{"formula": "Ba2YAlS5", "sg": "Cmc21", "case": "at 600 K", "xc": "r²SCAN+rVV10", "frequency below which phonons contribute 50% of κ_L [cm-1]": 43, "frequency below which phonons contribute 90% of κ_L [cm-1]": 146}
{"formula": "AsSc2Se", "sg": "P63/mmc", "xc": "r²SCAN", "electron-phonon interaction constant λ_el-ph": 0.28, "percentage of the electron-phonon coupling constant λ from the three lowest branches [%]": 9, "superconducting transition temperature [K]": 0.00, "T_c^aniso [K]": 0.00, "phonon-enhanced Sommerfeld coefficient [mJ/(K² mol of formula units)]": 6.5, "N_↑(E_F) + N_↓(E_F) [per eV per atom]": 0.54}
{"formula": "U3O8(OH)2", "sg": "P-1", "xc": "r²SCAN", "root-mean-square displacement of U along one axis at 298 K [Å]": 0.082, "root-mean-square displacement of O along one axis at 298 K [Å]": 0.118, "root-mean-square displacement of H along one axis at 298 K [Å]": 0.200}
{"formula": "H5PtRb3", "sg": "P4/mbm", "xc": "r²SCAN", "frequency of the strongest IR mode [cm-1]": 1678, "intensity of the strongest infrared line [km/mol]": 2453, "sum of infrared (IR) band intensities [km/mol]": 8151, "highest longitudinal-optic (LO) polar mode frequency [cm-1]": 1746}
{"formula": "C8H20BNaO4", "sg": "P21212", "xc": "r²SCAN", "refractive index for polarisation parallel to the a-axis": 1.469, "refractive index n_b (E ∥ b)": 1.466, "index of refraction for c-polarized light": 1.432}
{"formula": "tricalcium uranate (Ca3UO6)", "sg": "R-3", "xc": "r²SCAN", "vibrational Helmholtz energy A_vib at 50 K [meV atom⁻¹]": 58, "vibrational Helmholtz energy A_vib at 100 K [meV atom⁻¹]": 57, "vibrational Helmholtz energy A_vib at 200 K [meV atom⁻¹]": 48, "vibrational Helmholtz energy A_vib at 298 K [meV atom⁻¹]": 30, "vibrational Helmholtz energy A_vib at 600 K [meV atom⁻¹]": -61, "vibrational Helmholtz energy A_vib at 1000 K [meV atom⁻¹]": -239}
{"formula": "zincblende magnesium sulfide", "case": "Mg(2p3/2) photoemission peak", "xc": "HSE06", "BE relative to the VBM [eV]": 48.29}
{"formula": "B4MgOs3", "sg": "Cmcm", "xc": "HSE06+SOC", "c-axis Seebeck coefficient α_c (undoped, T = 300 K) [uV/K]": 0, "c-axis Seebeck coefficient α_c (undoped, T = 600 K) [uV/K]": -4, "c-axis Seebeck coefficient α_c (undoped, T = 900 K) [uV/K]": -5}